Computed values

Crystal & Space group & Case & Theory & Remark & Result & experimental value \\
\hline
TiPt₂Se₅Te & P3m1 & - & rVV10 & - & formation energy -0.52 eV/atom & - \\
Sr₂ErPt₄Si₃ & P4̄m2 & -2% biaxial strain in the (001) plane & PBEsol & - & volume 19.2 Å³/atom & - \\
Gd₂CoAl₄Si₂ & I4/mmm & - & r²SCAN & - & net magnetic moment 1.61 μB/atom & - \\
Ta₄Co₃Ir₃Al₆ & Fmm2 & Fmm2 order with 75% unlike pairs & MS-B86bl & - & net magnetic moment 0.31 μB/atom & - \\
Li₂Se₂SbPS₂ & Pm & - & PET-MAD-S 1.6 (machine-learned potential) & - & shear modulus (Hill average) 17.55 GPa; Young's modulus (Hill average) 43.73 GPa; Poisson's ratio (Hill average) 0.246; longitudinal speed of sound in a polycrystal 3.746 km/s; transverse speed of sound in a polycrystal 2.175 km/s; elastic Debye temperature 257.4 K & - \\
SrAlBr6 & Fm-3m & - & HSE06 & doubtful: it includes the strain energy of another functional's geometry & formation energy -1.26 eV/atom & - \\
LuFe2CoC & P4/mmm & - & HLE17 & - & density of states within about 0.2 eV of the Fermi level 1.124 states/eV per atom; spin polarisation near the Fermi level -61.94 %; largest spin moment on one atom 2.498 μB & - \\
4H-ZnS & - & - & evGW@r²SCAN & - & calculated smallest direct gap 4.031 eV; median energy of the optical transitions 8.210 eV & band gap 3.85 eV (4H) \\
CrV3C2N2 & P-6m2 & - & r²SCAN & doubtful & volume 8.9 Å³/atom & - \\
Cs₃SeO₄F & I4/mcm & - & HSE06 & - & formation energy -1.75 eV/atom & - \\
Ag₈InSn₂ & C2/m & - & r²SCAN & - & formation energy 0.03 eV/atom & - \\
CaCdCu₄O₆ & Pmm2 & +1% biaxial strain in the (001) plane, other dimensions held & PBEsol+DMFT & - & largest lasting moment of a d shell in the paramagnet 0.837 μB; largest instantaneous moment of a d shell 0.937 μB & - \\
SrPdCuZn & R3m & on the lattice of SrNiCuZn & HSE12s & - & calculated band gap 0.00 eV & - \\
CdZr₃O & Cmcm & on the lattice of MgZr3O & r²SCAN & - & bulk modulus 120 GPa & - \\
Sc₃Sb₂Te & C2/c & - & r²SCAN & - & density 5.479 g/cm³; mean distance to the nearest neighbour 2.914 Å; lattice constant a 7.215 Å; lattice constant b 12.51 Å; lattice constant c 7.210 Å; β of the conventional cell 109.5 ° & - \\
AuZn₂Ga & P4/mmm & - & r²SCAN & - & calculated band gap 0.00 eV & - \\
YFeGe & P4/nmm & - & LDA & - & density of states within about 0.2 eV of the Fermi level 1.036 states/eV per atom & - \\
MnAl & P4/mmm & +3% uniaxial strain along [110] & OFR2 & doubtful: the cell isn't fully relaxed & volume 13.1 Å³/atom & - \\
L10 NiPt & - & - & WC & - & net magnetic moment 0.45 μB/atom & NiPt (disordered, Fm-3m): saturation moment per atom 0.25 μB (disordered, vibrating sample magnetometer) \\
Mo₂VReS₈ & Imm2 & +2.4% biaxial strain in the (010) plane & r²SCAN+D3(BJ) & doubtful: the gap is so narrow that the bands may be inverted & hole mass (harmonic mean over directions) 0.724 m_e & - \\
Ti3Cu2AgS8 & R-3m & - & LDA & - & density of states within about 0.4 eV of the Fermi level 0.420 states/eV per atom & - \\
La₄TiAsTe₂ & P2/m & - & LDA & - & density of states within about 0.2 eV of the Fermi level 0.981 states/eV per atom; spin polarisation near the Fermi level 25.37 %; largest spin moment on one atom 2.216 μB & - \\
Y₂Fe₂In & Cmmm & - & HSE06 & - & calculated band gap 0.00 eV & - \\
MnCo₂In & Fm3̄m & - & OFR2 & - & volume 12.8 Å³/atom & - \\
TiNbMn₄ & F4̄3m & - & LDA+SOC & - & density of states within about 0.2 eV of the Fermi level 1.597 states/eV per atom; largest spin moment on one atom 0.524 μB; largest orbital moment on one atom, in size 0.008 μB & - \\
Y₃TiO₆ & R3 & - & PBEsol+DMFT & - & largest lasting moment of a d shell in the paramagnet 0.942 μB; largest instantaneous moment of a d shell 1.321 μB & - \\
TlCrO₂Cl₂ & Pmm2 & spins alternating (010) planes & PBE0 & - & net magnetic moment 0.00 μB/atom & - \\
Ga₆BN₂As₅ & Cm & - & r²SCAN & - & mean distance from the B site to its first shell of neighbours 1.505 Å & - \\
CsYMnCl₆ & P3̄1m & - & r²SCAN & doubtful & mean electron effective mass 2.48 m_e & - \\
CrFe₄Rh & F4̄3m & +0.75% biaxial strain in the (001) plane & PBEsol & doubtful & net magnetic moment 0.92 μB/atom & - \\
CuC₆F₅ & Cmcm & - & optPBE-vdW & - & mean electron effective mass 1.59 m_e & - \\
Ni₂Cu₃ & Immm & - & r²SCAN & - & bulk modulus 183 GPa & - \\